First-principles data

At the GW (G0W0 from r2SCAN) level, CaBi4S7 (Cm) shows a calculated lowest direct bandgap of 1.73 eV, a quasiparticle weight at the valence band maximum of 0.75, a QP renormalization factor Z_CBM of 0.79, a calculated band gap with SOC of 1.05 eV and a calculated SOC-corrected minimum direct gap of 1.10 eV. At the r2SCAN+U level, monoclinic FMn3O5 (C2/m) shows a total magnetic moment per atom of 1.11 Bohr magnetons per atom. At the r2SCAN level, tetragonal intermetallic V3FeRu2 (P4/mmm) shows an unscreened Drude ħω_p of 4.23 eV, a minimum principal-axis bare plasma energy ħω_p,min of 3.66 eV, a lowest plasmon energy of 11.03 eV, a total solar absorptance of an opaque surface of 38 %, a daylight transmittance of a 10 nm film of 13 % and a hyperbolic bandwidth of 0.00 eV. According to r2SCAN, trigonal strontium palladium ruthenium oxide SrPdRuO6 (P312) has a zz component of the Sr electric-field-gradient tensor in its principal axis system of -3.15 ×10²¹ V/m², a Sr quadrupolar asymmetry parameter ηQ of 0.38, an unsigned quadrupole coupling constant (QCC) of Sr of 23.3 MHz, a highest NQR transition frequency for Sr of 3.83 MHz, a zz component of the Ru electric-field-gradient tensor in its principal axis system of 6.32 ×10²¹ V/m² and a Ru quadrupolar asymmetry parameter ηQ of 0.75. According to r2SCAN, monoclinic zirconium nickel silicide Zr2NiSi (P21/m) has a n(Zr 4d) per atom summed over filled states of 3.1, a Zr 4d-band center vs. EF (occupied states) of -1.85 eV, a n(Ni 3d) per atom summed over filled states of 8.8, a Ni 3d-band center vs. EF (occupied states) of -2.33 eV, a n(Si 3p) per atom summed over filled states of 3.2 and a Si 3p-band center vs. EF (occupied states) of -2.84 eV. At the r2SCAN level, monoclinic intermetallic SrInGa (C2/m) shows a (ρλ)_max (worst transport axis) of 57.8 ×10⁻¹⁶ Ω m². According to r2SCAN, orthorhombic intermetallic Sc5WRu6 (Cmmm) has a modulus of rigidity (G) of 85.5 GPa, a Young's modulus of 221 GPa, a lateral contraction ratio ν of 0.29, a density of 8.79 g cm⁻³, a B of 175 GPa and an AU of 0.27. At the r2SCAN level, tetragonal intermetallic Y5Rh4Sn (P4/mmm) (remark: metallic, and in good metals electrons carry most of the heat) shows a B/G of 2.68, a speed of sound (longitudinal) of 4.37 km s⁻¹, a shear wave velocity of 2.18 km s⁻¹, an average speed of sound of 2.45 km s⁻¹, a T_Debye of 263 K and a minimum lattice thermal conductivity of 0.63 W m⁻¹ K⁻¹.